According to r²SCAN, B6NP5 (space group P3m1) has a formation energy from the elements of -0.36 eV atom⁻¹.
According to GGA-PBEsol, As2Li2PbSr (space group #164) has a formation energy from the elements of -0.69 eV atom⁻¹.
At the r2SCAN+SOC level, Ge3P4 (space group #227) shows a formation energy from the elements of 0.27 eV atom⁻¹.
According to SevenNet-0 (machine-learned potential), GaTi2Zn (space group #123) has a formation energy from the elements of -0.41 eV atom⁻¹.
According to mBEEF, H5IrSr2 (space group #107) has a formation energy from the elements of -0.63 eV atom⁻¹.
At the GGA-PBEsol level, Ag3Ti2 (space group #12) shows a formation energy from the elements of 0.07 eV atom⁻¹.
According to GGA-PBEsol, Na5PS (space group #123) has a formation energy from the elements of -0.61 eV atom⁻¹.
According to r²SCAN, Au2InAl3 (space group P-4m2) has a formation energy from the elements of -0.39 eV atom⁻¹.
At the PET-OMat-S (machine-learned potential) level, Cd3HgSe2Te2 (space group P3m1) shows a formation energy from the elements of -0.44 eV atom⁻¹.
At the r²SCAN level, GePd5PtSi2 (space group #38) shows a formation energy from the elements of -0.63 eV atom⁻¹.
According to GGA-PBEsol, TiGeO4 (space group Cmmm) has a formation energy from the elements of -2.45 eV atom⁻¹.
According to r²SCAN, Ca3Se2Te (space group #164) has a formation energy from the elements of -2.17 eV atom⁻¹.
At the AM05 level, Sr2K2AsPO8 (space group Amm2) (remark: doubtful: it includes the strain energy of another functional's geometry) shows a formation energy from the elements of -2.31 eV atom⁻¹.
At the rev-vdW-DF2 level, AgLaMg2 (space group #216) shows a formation energy from the elements of -0.20 eV atom⁻¹.
According to HSE, C4N4PbS4Sr (space group #5) has a formation energy from the elements of -0.18 eV atom⁻¹.
According to LDA, half-Heusler IrNbSn has a formation energy from the elements of -0.55 eV atom⁻¹.